Simulation summary

At the rev-vdW-DF2 level, an ordered monolayer of the thiol C11H25NS (R-SH → RS* + H*, R = 11-aminoundecyl, H* on a surface anion) on (-111) face of bare monoclinic HfO₂ (remark: this kind of calculation missed its lab check; at one density or more, protons moved, so the layer isn't quite the equation's product) shows an optimal packing density in terms of energy per molecule, comparing 2.29 and 4.58 of 2.29 molecules/nm².